Formula, Space group, System, Functional, Remark, Result
amorphous In-Ga oxide (In:Ga = 2:1), -, "In atom (bonded to 5 O; to 6 O without the defect; 3.85 Å from the defect) at an O vacancy with one H 2.8 Å away (charge -1; as H on metal; the missing O was bonded to 2 In and 2 Ga; the metals nearest to the vacant site are In at 1.8 Å, Ga at 1.9 Å, In at 2.2 Å, Ga at 2.5 Å and Ga at 3.6 Å)", LAK on r2SCAN geometries, "such values missed their lab check, which had only other elements; a learned potential made the glass; metals trap two of the electrons, and in HSE06 such forms are almost never as stable as charge +1; includes a lasting rearrangement of the glass", quadrupole coupling C_Q of ¹¹⁵In 364 MHz
"SiO2(101) (α-cristobalite, 4.9 single silanols/nm²)", -, "band of the symmetric N-C stretch of CH3 bonded to N (3 modes per cell) at the reacting site after the step Zn-O-H* + Hf(NMe2)4 → Zn-O-Hf(NMe2)3* + HNMe2 (earlier: ZnMe2 binds at O-H and loses Me as CH4, then H2O replaces the grafted group's Me with OH, releasing CH4), cell area 1.6 nm²", r2SCAN+rVV10, not checked against measurements; the product may have lower forms, "infrared intensity (per cell, field normal to the surface) 35 km/mol"
wurtzite AlN with Ca on 16.7% of the cation sites and Hf on 16.7% of the cation sites, -, "(0001) film at -2% biaxial strain, one quasi-random Al32Ca8Hf8N48 cell, uniform polarization reversal through the layered hexagonal structure", HSE06 on r2SCAN+rVV10 geometries, -, calculated band gap (at the transition state) 2.3 eV
the aqueous cleavage of the Sn-O bond of Sn(OH)3-OSn(OH)3 (a cluster model of SnO2) by H3PO4, -, "no further explicit waters, etchant at 1 mol/L, a path on which the metal first binds the new group", ωB97M-V/SMD//B3LYP-D4, "this method missed its lab check; includes the metal's uptake of water; the metal may hold too few waters; forms with a further bridge, which can be much lower, were left out", electronic energy of the third intermediate relative to the separated reactants (with the bond whole and a new group other than water on the metal) -99.8 kJ/mol; electronic energy of the fourth transition state relative to the separated reactants (Sn-O breaks) -74.5 kJ/mol; electronic energy of the product complex relative to the separated reactants -75.9 kJ/mol
Hf, P63/mmc, "in tension along [2-1-10], other stresses relaxed", r2SCAN, -, distance between the Hf-Hf neighbours that the load stretches most (at 7.5% tensile strain) 3.434 Å; distance between the Hf-Hf neighbours that the load stretches most (at 8.1% tensile strain) 3.453 Å; distance between the Hf-Hf neighbours that the load stretches most (at 8.8% tensile strain) 3.474 Å; distance between the Hf-Hf neighbours that the load stretches most (at 10% tensile strain) 3.513 Å
the transition state of the gas-phase ligand exchange Ta(CH3)3Cl2 + Zn(C2H5)2 → Ta(C2H5)(CH3)2Cl2 + Zn(C2H5)(CH3), -, "singlet path, step 2 of 2", ωB97X-D3(BJ), -, Zn-C distance (bond that the reaction forms) 2.12 Å; Zn-C Mayer bond order (bond that the reaction forms) 0.53
freestanding (001)-oriented monoclinic ZrO2 (P21/c) thin film with a thickness of 6 cation layers, -, "2 × 1 lateral supercell, no passivation, Nd_Zr ×2 and V_O ×1 per 54 Å² cell, dopants in the outermost cation plane", r2SCAN+rVV10, not checked against measurements; includes a lasting rearrangement of the host, mean effective coordination number of Nd 4.65; mean bond length of Nd 2.330 Å; mean Bader charge of Nd 2.16 e; shortest distance from Nd to Nd 4.60 Å; shortest distance from Nd to O vacancy 2.27 Å; mean change in the bond vectors far from the dopants 0.05 Å
gaseous CoCl2(NHMe2), -, name: dichloro(dimethylamine)cobalt, binary-encounter-Bethe (BEB) theory on G0W0 levels//ωB97X-D3(BJ), not checked against measurements, total electron-impact ionization cross section at 70 eV 18.0 Å²; total electron-impact ionization cross section at 100 eV 17.9 Å²; total electron-impact ionization cross section at 200 eV 14.8 Å²; total electron-impact ionization cross section at 500 eV 9.06 Å²; total electron-impact ionization cross section at 1000 eV 5.60 Å²